Computed values

Calculations on rhombohedral ordered Ga2Sb1.5As3.5 (space group R3, No. 146) (using the Ga4Al3As7 cell parameters) with r2SCAN yield a nearest-neighbor distance averaged over all atoms of 2.447 Å and an average distance from the Sb site to its 4 nearest neighbors of 2.682 Å. With PBEsol, we obtain for monoclinic MnCo2Pt8 (space group C2/m, No. 12) (biaxial ε∥ = -2%, (100) plane) a N(E) within ~0.4 eV of EF of 1.123 states/eV per atom, a spin polarisation near the Fermi level of -15.81 %, a maximum local spin moment of 3.480 μ_B, a strain energy Es of 12.38 meV/atom and a mean biaxial stress (tension positive) of -7.238 GPa. With HSEsol, we obtain for Sc3Sn (space group Pm-3m) a calculated bandgap of 0.00 eV. With WC, we obtain for NiAu2 (space group Cmmm) (Cmmm order) (remark: doubtful: it includes the strain energy of another functional's geometry) an energy per atom referenced to the I4/mmm atomic arrangement of 38.75 meV/atom. With PET-MAD-S 1.6 (machine-learned potential), we obtain for M'-LuTaO4 (space group P2/c) (+2% biaxial strain in the (100) plane) a strain energy Es of 6.790 meV/atom and a mean biaxial stress (tension positive) of 4.299 GPa. With EAM (force field), we obtain for hexagonal Ti3Co2Au3 (space group P-62m, No. 189) (shear strain of +1.12% between the [11-20] and [0001] directions) a strain energy Es of 0.285 meV/atom and a shear stress σs of 0.501 GPa. With HSE06, we obtain for monoclinic La4SbP2Te (space group P2/m, No. 10) (using the La4SbP2Se cell parameters) a B0 of 80 GPa. With r2SCAN, we obtain for BaTl2O4 (space group Cmcm) (+1% uniaxial strain along [001]) a strain energy Es of 0.429 meV/atom and a uniaxial stress (tension positive) of 0.954 GPa.